{"formula": "a-Si3N4 slab terminated by NH2 (4.3 nm⁻²) and NH (4.3 nm⁻²)", "case": "reaction N-H* + Ru(EtCp)2 → N-Ru(EtCp)* + EtCpH (Ru(EtCp)2 = bis(ethylcyclopentadienyl)ruthenium), 1.16 nm² surface unit cell", "xc": "optB88-vdW//r²SCAN+rVV10", "remark": "r2SCAN+rVV10 missed its lab check on barriers; a higher saddle may lie on the way; a lower path may exist; crowded by its periodic images; its edge-sharing tetrahedra may be unusually reactive; one patch of a glass that a learned potential made; the slab has a lower form", "activation barrier relative to the adsorbed state [eV]": 2.37}